DFT results

compound & symmetry & case & method & remark & result \\
\hline
the gas-phase reaction CoCp(CO)(PF3) → CoCp(PF3) + CO & - & - & ωB97M-V//PBE0-D3(BJ) & this method missed its lab check; unsure, as CCSD(T) disagrees & bond strength as the dissociation enthalpy at T = 298 K 119.3 kJ mol⁻¹; reaction Gibbs energy, Δ$_r$G, at T = 298 K and p = 1 bar 68 kJ mol⁻¹; reaction Gibbs energy, Δ$_r$G, at T = 500 K and p = 1 bar 33 kJ mol⁻¹; reaction Gibbs energy, Δ$_r$G, at T = 700 K and p = 1 bar -2 kJ mol⁻¹ \\
free-standing brookite TiO$_2$(100) slab with 6 cation layers & - & Miller indices referred to a 9.2 × 5.4 × 5.1 Å cell, NH substituted for O, 1 per 28 Å² surface cell on each side & one-shot HSE06 on r2SCAN+rVV10 orbitals and geometries & not checked against measurements; sensitive to the arrangement of H; the k-mesh can miss a band edge & ionisation potential averaged over the two faces 7.01 eV \\
gas-phase dissociative ionization e⁻ + PhSH → Ph + SH⁺ + 2 e⁻ & - & parent molecule: benzenethiol & PBE0-D3(BJ)//ωB97X-D3(BJ) & not checked against measurements & thermodynamic threshold energy at 0 K 14.04 eV \\
the reaction SiIN(C(CH3)(NCH(CH3)2))(CH(CH3)2)* → SiN(C(CH3)(NCH(CH3)2))(CH(CH3)2)* + I* on Si-terminated CoSi2(111) & - & - & r2SCAN+rVV10//rev-vdW-DF2 & not checked against measurements & reaction energy relative to isolated adsorbed species, without coadsorbate interactions -0.87 eV \\
gas-phase atomization of PtBr to Pt + Br & - & - & B2GP-PLYP-D3(BJ)//ωB97X-D3(BJ) & not checked against measurements; a ground state's spin is unsure & bond dissociation energy D_0 2.86 eV \\
gaseous InH2(OH2) & - & name: aquadihydridoindium & ωB97M-V//ωB97X-D3(BJ) & - & weight of In-centered 5p orbitals in the fragmented anion's excess-electron orbital 48 %; weight of In-centered 5s orbitals in the fragmented anion's excess-electron orbital 28 %; weight of H-centered 1s orbitals in the fragmented anion's excess-electron orbital 20 %; excess-electron orbital RMS radius, dissociated anion 2.1 Å \\
non-crystalline InGaZnO$_4$ & - & Ga atom (bonded to 5 O; 3.59 Å from the defect) at an O vacancy holding one H (charge +1; as H on metal; the missing O was bonded to 1 In, 2 Ga and 1 Zn; nearest metals Zn at 2.0 Å, Ga at 2.2 Å, In at 2.3 Å, Zn at 3.3 Å and Ga at 3.4 Å) & HSE06 on r2SCAN geometries & such values missed their lab check; a learned potential made the glass; includes a lasting rearrangement of the glass & C_Q(⁷¹Ga) 15.9 MHz \\
NH3 adsorbed on Si-terminated ZrSi2(021) (axes c < a < b) & - & - & optB88-vdW//rev-vdW-DF2 & the same calculation in rev-vdW-DF2 missed its lab check & adsorption energy E$_{ads}$ (negative = bound) -0.96 eV \\
gaseous Mo(CO)5(PH3) & - & name: pentacarbonyl(phosphine)molybdenum & binary-encounter-Bethe (BEB) theory on Hartree-Fock orbitals with an ωB97M-V threshold & not checked against measurements; Hartree-Fock's electronic state may differ from DFT's & 50 eV total electron ionisation (EI) cross-section 20.6 Å²; 70 eV total electron ionisation (EI) cross-section 22.5 Å²; 100 eV total electron ionisation (EI) cross-section 22.5 Å²; 200 eV total electron ionisation (EI) cross-section 18.6 Å²; 500 eV total electron ionisation (EI) cross-section 11.4 Å²; 1000 eV total electron ionisation (EI) cross-section 7.00 Å² \\
silicon & - & complex of substitutional As and substitutional Te, charge +1, atom: Te with 3 Si at 2.59 Å, part of the defect & r2SCAN ΔSCF & such values missed their lab check, which had only other elements; one k-point can split like atoms by about 0.3 eV & ΔE$_B$(Te 3d) relative to Te_Si (q = +2) -1.00 eV; Te 3d BE shift due to initial-state effects, relative to the Te-on-Si defect at q = +2 -1.10 eV; final-state contribution to the Te 3d core-level shift relative to Te on the Si site in charge state +2 0.10 eV \\
an interstitial H2 molecule in amorphous In-Zn oxide (In:Zn = 1:1) & - & mean over sites beside voids & DD-PBE0 + transition-state theory with r2SCAN prefactors & a learned potential made the glass; not checked against measurements & log10 of the lowest-barrier hop rate per second, H$_2$ → H on metal + hydroxyl, charge 0, 100 °C 7.3; log10 of the lowest-barrier hop rate per second, H$_2$ → H on metal + hydroxyl, charge 0, 250 °C 8.6; log10 of the lowest-barrier hop rate per second, H$_2$ → H on metal + hydroxyl, charge 0, 400 °C 9.4 \\
free-standing ZrO$_2$ slab (parent phase: tetragonal P42/nmc, orientation: (001), cation layers: 5) & - & hkl relative to a 3.6 Å × 3.6 Å × 5.2 Å cell, unpassivated & HSE06 on r2SCAN+rVV10 geometries & not checked against measurements; the k-mesh can miss a band edge & ionisation potential averaged over the two faces 8.32 eV; electron affinity χ (two-surface average) 3.31 eV; calculated band gap (counting any surface states) 5.0 eV \\
dissociation of adsorbed NH$_2$ into adsorbed NH and H on Ru(0001) & - & - & rev-vdW-DF2 & - & r(N···H) of the scissile bond in the transition structure 1.36 Å; transition-state imaginary-mode wavenumber with immobile slab atoms, sign dropped 1098 cm-1; Bader charge on the adsorbate in the transition state (net) -0.49 e; change in forward activation energy on including zero-point energy -0.17 eV \\
tungsten carbide & P-6m2 & freestanding NW (wire axis ∥ [0001], D = 1.06 nm), longitudinal transport at 300 K, one 24-atom W$_{12}$C$_{12}$ unit per period & RPBE on rescaled r2SCAN geometries & not checked against measurements; functionals differ widely on its moments & ballistic conductance at E − E$_F$ = -0.2 eV 8.38 G₀; ballistic conductance at E − E$_F$ = -0.1 eV 6.39 G₀; ballistic conductance at E − E$_F$ = +0.1 eV 9.70 G₀; ballistic conductance at E − E$_F$ = +0.2 eV 9.35 G₀ \\
Al$_7$InN$_8$ & Cm & substitutional Mg impurity at the In site, ordered phase of the alloy & HSE06 & not checked against measurements & 300 K emission peak width (FWHM) for capture of a CBM electron by the 0 charge state 0.59 eV \\
cassiterite (tin dioxide) & - & substitutional N impurity at the O site, charge +1, spin 1, about Cs symmetry, nucleus: Sn with 5 O at 1.99 to 2.06 Å and 1 N at 2.43 Å, 2.43 Å from the atom with the most spin & HSE06 & this charge is never the stable one & N↑ − N↓ in the atom's Voronoi cell 0.006 electrons; s contribution to the site's PAW-sphere spin magnetisation -0.012 electrons; integrated p spin density inside the atomic PAW sphere -0.006 electrons; integrated d spin density inside the atomic PAW sphere 0.023 electrons; N$_f$↑ − N$_f$↓ in the atom's PAW sphere 0.004 electrons \\
AlP & F-43m & As on Al's site at the intrinsic stacking fault on (111), charge 0 & r2SCAN (VASP) & - & relaxation volume at a bulk-like site far from the fault plane 7.4 Å³ \\
germanium & - & interstitial H atom, defect charge of -1 & HSE06 & from a small supercell, whose images affect the defect strongly & d(H–Ge) for the 8th–10th nearest Ge atoms 2.96 Å; k$_{stretch}$(H–Ge) for the 8th–10th nearest Ge 0.1 eV/Å² \\
Si replacing Cu at the Σ5 (310) symmetric tilt boundary about [001] in the θ phase CuAl$_2$ & - & solute concentration at the boundary of 1 atom/0.91 nm² & GGA-PBEsol & not checked against measurements & segregation energy at the most stable site, relative to a substitutional site in bulk CuAl$_2$ (negative = favorable segregation) 0.02 eV \\
HZO & Pc & complex of a substitutional Al impurity at the Hf site and an O-site vacancy, polar orthorhombic phase, Hf and Zr in alternate (001) planes, charge +2, spin 1/2, on the O site with 2 Hf and 2 Zr at a mean 2.19 Å, about C1 symmetry, nucleus: Zr with 7 O at 2.01 to 2.36 Å, 2.36 Å from the atom with the most spin & DD-PBE0 on HSE06 geometries & the isotropic part is numerically unsure by about 3 MHz; the isotropic part lacks core polarization & isotropic ⁹¹Zr HFCC 2.46 MHz \\
gaseous WF5(OiPr) & - & name: pentafluoro(isopropoxo)tungsten & binary-encounter-Bethe (BEB) theory on Hartree-Fock orbitals with an ωB97M-V threshold & not checked against measurements; Hartree-Fock's electronic state may differ from DFT's & σ$_{max}$ (total electron-impact ionization) 16.0 Å²; incident electron energy at maximum ionization cross section 105 eV \\
aluminum arsenide & - & substitutional vanadium impurity at the Al site, charge state 0, 2 unpaired spins, defect concentration 1e20 cm⁻³ & HSE06 (partly with r2SCAN force constants) + T-matrix and Boltzmann transport & the same calculation in r2SCAN missed its lab check; leaves out scattering by the defect's spin or reorientation & κ$_{lat}$ at 300 K with the defects modeled as pure mass disorder 81.2 W m-1 K-1; lattice thermal conductivity at 300 K with defect scattering from force-constant changes only 63.9 W m-1 K-1 \\
the reaction CH4* → CH3* + H* on Si-terminated TiSi(210) (axes b < c < a) & - & - & rev-vdW-DF2 & not checked against measurements & reaction energy relative to isolated adsorbed species, without coadsorbate interactions 0.40 eV \\
β-silicon nitride & - & substitutional Ge impurity at the Si site, net magnetization 0 μB (q = 0), 1 μB (q = -1) & r²SCAN & one charge is never the lowest (negative U); this method missed its lab check & (0/1-) charge transition level above the VBM 4.92 eV; (0/1-) charge transition level below the CBM 0.06 eV \\